DFT results

triclinic Au2InAlS2Se2 [P1, No. 1] / HISS / computed band gap: 2.92 eV
trigonal KIrSe2 [P-3m1, No. 164] / PBEsol0 / computed band gap: 2.67 eV
Zr3Zn2In [P4/mmm] / r²SCAN+SOC / computed band gap: 0.00 eV
monoclinic BiSbTe3 [P2_1/m, No. 11] / DD-RSH-CAM / computed band gap: 0.72 eV